First-principles data

ZrNbNi2 (space group Pm) (-2.4% axial strain in the [010] direction) was studied in PET-OMAD-S (machine-learned potential), where its energy relative to the unstrained structure equals 2.502 meV atom⁻¹ and its longitudinal stress in uniaxial tension (+) or compression (−) equals -2.238 GPa.
Within PET-OMat-S (machine-learned potential), Cs2SnI6 (space group Fm-3m) (-1% uniaxial strain along [111]) is found to have an energy relative to the unstrained structure of 0.156 meV atom⁻¹ and a longitudinal stress in uniaxial tension (+) or compression (−) of -0.108 GPa.
Within PET-OMat-S (machine-learned potential), ScTaFe3Pt3 (space group P-4m2) (biaxial ε∥ = -1%, (001) plane) is found to have an energy relative to the unstrained structure of 2.188 meV atom⁻¹ and an average in-plane stress (tensile positive) of -2.422 GPa.
cubic BaTiO3 (+1% axial strain in the [110] direction) was studied in PET-OMAD-S (machine-learned potential), where its energy relative to the unstrained structure equals 1.081 meV atom⁻¹ and its longitudinal stress in uniaxial tension (+) or compression (−) equals 2.732 GPa.
Within MACE-MPA-0 (machine-learned potential), CdHgS2 (space group P-4m2) (+2% uniaxial strain along [110], other dimensions held) is found to have an energy relative to the unstrained structure of 1.984 meV atom⁻¹ and a longitudinal stress in uniaxial tension (+) or compression (−) of 1.180 GPa.
Within SevenNet-0 (machine-learned potential), Mo5CrN6 (space group C2/m) (biaxial ε∥ = -1%, (001) plane) is found to have an energy relative to the unstrained structure of 3.438 meV atom⁻¹ and an average in-plane stress (tensile positive) of -5.674 GPa.
Zn7S5Se2 (space group I-4m2) (+2.25% shear, axes [001] and [100]) was studied in Stillinger-Weber (force field), where its energy relative to the unstrained structure equals 1.054 meV atom⁻¹ and its shear stress τ equals 0.729 GPa.
Ca3MgF8 (space group Cmmm) (biaxial ε∥ = -3%, (010) plane) was studied in PET-MAD-S 1.6+D3(BJ) (machine-learned potential), where its energy relative to the unstrained structure equals 15.09 meV atom⁻¹ and its average in-plane stress (tensile positive) equals -6.742 GPa.
Within GGA-PBEsol, YAlO3 (space group R-3) (biaxial ε∥ = +1%, (0001) plane) is found to have an energy relative to the unstrained structure of 2.446 meV atom⁻¹ and an average in-plane stress (tensile positive) of 3.726 GPa.
Within PET-OMAD-S (machine-learned potential), Tl2SiF6 (space group Fm-3m) (under biaxial strain of -3% in the (111) plane, other dimensions fixed) is found to have an energy relative to the unstrained structure of 5.498 meV atom⁻¹ and an average in-plane stress (tensile positive) of -1.912 GPa.
Within GFN1-xTB (tight binding), In4AlGa3N7P (space group Pm) (biaxial ε∥ = +4.5%, (001) plane) is found to have an energy relative to the unstrained structure of 22.87 meV atom⁻¹ and an average in-plane stress (tensile positive) of 4.965 GPa.
Cu2InGaS4 (space group I-4) (biaxial ε∥ = -1.5%, (001) plane) was studied in MACE-MPA-0+D3(BJ) (machine-learned potential), where its energy relative to the unstrained structure equals 1.979 meV atom⁻¹ and its average in-plane stress (tensile positive) equals -1.080 GPa.
Within SevenNet-0 (machine-learned potential), InGaAl2N4 (space group Cm) (biaxial ε∥ = -1%, (001) plane) is found to have an energy relative to the unstrained structure of 2.342 meV atom⁻¹ and an average in-plane stress (tensile positive) of -3.093 GPa.
An ultrathin sheet of SnMgO2 (under an in-plane biaxial strain of +2%) was studied in r²SCAN, where its energy relative to the unstrained structure equals 3.014 meV atom⁻¹ and its average in-plane stress σ2D (+ tensile, − compressive) equals 1.913 N/m.
Co6ZrSiGe5 (space group P6mm) (+1.5% biaxial strain in the (0001) plane) was studied in MACE-MPA-0 (machine-learned potential), where its energy relative to the unstrained structure equals 6.431 meV atom⁻¹ and its average in-plane stress (tensile positive) equals 5.062 GPa.
Within PET-OMat-S (machine-learned potential), MnFeCo2Pt2Ni2 (space group P4/mmm) (biaxial ε∥ = +2.4%, (001) plane) is found to have an energy relative to the unstrained structure of 5.770 meV atom⁻¹ and an average in-plane stress (tensile positive) of 2.982 GPa.
beta-tridymite SiO2 (under biaxial strain of -3% in the (11-20) plane, other dimensions fixed) was studied in non-SCC DFTB (tight binding), where its energy relative to the unstrained structure equals 35.06 meV atom⁻¹ and its average in-plane stress (tensile positive) equals -12.19 GPa.
Within PET-MAD-S 1.6+D3(BJ) (machine-learned potential), Bi3SbTe6 (space group R3m) (biaxial ε∥ = -2%, (0001) plane) is found to have an energy relative to the unstrained structure of 4.886 meV atom⁻¹ and an average in-plane stress (tensile positive) of -1.183 GPa.
Within GGA-PBE, Zn4SbB3O10 (space group Cm) (+2% axial strain in the [100] direction) is found to have an energy relative to the unstrained structure of 1.852 meV atom⁻¹ and a longitudinal stress in uniaxial tension (+) or compression (−) of 2.646 GPa.
Mg2GeO2Se2 (space group Cm) (-1.5% axial strain in the [010] direction) was studied in PET-OMAD-S (machine-learned potential), where its energy relative to the unstrained structure equals 1.016 meV atom⁻¹ and its longitudinal stress in uniaxial tension (+) or compression (−) equals -1.138 GPa.
Al2TeSe (space group R3m) (+2.25% shear strain between [11-20] and [0001]) was studied in SevenNet-l3i5+D3(BJ) (machine-learned potential), where its energy relative to the unstrained structure equals 0.335 meV atom⁻¹ and its shear stress τ equals 0.164 GPa.
Within r²SCAN, Ge2Si (space group P3m1) (-1% uniaxial strain along [11-20]) is found to have an energy relative to the unstrained structure of 1.183 meV atom⁻¹ and a longitudinal stress in uniaxial tension (+) or compression (−) of -1.579 GPa.
Within PET-OMat-S (machine-learned potential), NbO2 (space group I41/amd) (under biaxial strain of +3% in the (001) plane, other dimensions fixed) is found to have an energy relative to the unstrained structure of 39.18 meV atom⁻¹ and an average in-plane stress (tensile positive) of 15.41 GPa.
GaAlO3 (space group Cm) (biaxial ε∥ = +0.75%, (001) plane) was studied in GGA-PBEsol, where its energy relative to the unstrained structure equals 1.082 meV atom⁻¹ and its average in-plane stress (tensile positive) equals 2.643 GPa.
Within SevenNet-l3i5 (machine-learned potential), FeCoNi2B4 (space group Pm) (-3.6% axial strain in the [100] direction) is found to have an energy relative to the unstrained structure of 8.060 meV atom⁻¹ and a longitudinal stress in uniaxial tension (+) or compression (−) of -9.002 GPa.
Within PET-MAD-S 1.6 (machine-learned potential), wurtzite ZnSe (biaxial ε∥ = -2%, (0001) plane) is found to have an energy relative to the unstrained structure of 7.340 meV atom⁻¹ and an average in-plane stress (tensile positive) of -2.667 GPa.
CrTiN2 (space group P4/mmm) (uniaxially strained by +3.6% along [001], zero transverse strain) was studied in MACE-MPA-0 (machine-learned potential), where its energy relative to the unstrained structure equals 12.79 meV atom⁻¹ and its longitudinal stress in uniaxial tension (+) or compression (−) equals 11.62 GPa.
Ba2STe (space group R-3m) (biaxial ε∥ = -0.75%, (0001) plane) was studied in GGA-PBEsol, where its energy relative to the unstrained structure equals 0.824 meV atom⁻¹ and its average in-plane stress (tensile positive) equals -0.440 GPa.
Within GGA-PBE, Ta2O5 (space group Pmm2) (uniaxially strained by +1.6% along [010], zero transverse strain) is found to have an energy relative to the unstrained structure of 2.258 meV atom⁻¹ and a longitudinal stress in uniaxial tension (+) or compression (−) of 3.836 GPa.
RuCuAl4 (space group Cmmm) (+2% biaxial strain in the (100) plane) was studied in PET-MAD-S 1.6 (machine-learned potential), where its energy relative to the unstrained structure equals 7.788 meV atom⁻¹ and its average in-plane stress (tensile positive) equals 4.361 GPa.
Sc5Al2N7 (space group R-3m) (+3% axial strain in the [11-20] direction) was studied in PET-OMAD-S+D3(BJ) (machine-learned potential), where its energy relative to the unstrained structure equals 10.67 meV atom⁻¹ and its longitudinal stress in uniaxial tension (+) or compression (−) equals 11.17 GPa.
Within PET-OMat-S (machine-learned potential), Ag4CuNiSn2 (space group Pm) (under biaxial strain of -3.6% in the (010) plane, other dimensions fixed) is found to have an energy relative to the unstrained structure of 27.91 meV atom⁻¹ and an average in-plane stress (tensile positive) of -7.991 GPa.